DFT results

[HSE] AlTi₂VO₆ (P1): highest V on-site moment magnitude within atom-centered spheres = 2.02 Bohr magnetons, highest Ti on-site moment magnitude within atom-centered spheres = 0.62 Bohr magnetons
[HSE] Ac₃Al₂CrO₉ (P3̄m1): highest Cr on-site moment magnitude within atom-centered spheres = 2.42 Bohr magnetons
[HSE] Ca₂RuN₃ (Cmce): highest Ru on-site moment magnitude within atom-centered spheres = 0.45 Bohr magnetons, highest N on-site moment magnitude within atom-centered spheres = 0.16 Bohr magnetons
[HSE] Li₄TiF₇ (Imm2): highest Ti on-site moment magnitude within atom-centered spheres = 0.74 Bohr magnetons
[HSE] Cs₂Cu₂PaS₄ (C2/m): highest Pa on-site moment magnitude within atom-centered spheres = 0.91 Bohr magnetons
[HSE] MnSO₄ (manganese sulphate) (Pnma): highest Mn on-site moment magnitude within atom-centered spheres = 4.23 Bohr magnetons [expt.: MnSO4 (CrVO4 type): ordered moment = 4.8 μB (for Mn, neutron diffraction)]
[HSE] Na5OsO6 (C2/m): highest Os on-site moment magnitude within atom-centered spheres = 0.42 Bohr magnetons
[HSE] SrCaCrF₇ (Pnma): highest Cr on-site moment magnitude within atom-centered spheres = 2.40 Bohr magnetons
[HSE] Sr₂Ti₁₃O₂₂ (C2): highest Ti on-site moment magnitude within atom-centered spheres = 0.68 Bohr magnetons
[HSE] Mn₂(HPO₃)F₂ (Pnma): highest Mn on-site moment magnitude within atom-centered spheres = 4.27 Bohr magnetons
[HSE] Ca₂PbFeCl₈ (P2/m): highest Fe on-site moment magnitude within atom-centered spheres = 3.64 Bohr magnetons
[HSE] CsAg₂CrCl₈ (P1̄): highest Cr on-site moment magnitude within atom-centered spheres = 2.77 Bohr magnetons, highest Ag on-site moment magnitude within atom-centered spheres = 0.41 Bohr magnetons, highest Cl on-site moment magnitude within atom-centered spheres = 0.22 Bohr magnetons